We ran GGA-PBEsol on a (311)-oriented GeMo₂Ti surface [Fm3̄m] and found that its γ_surf is 1.9 J m-2.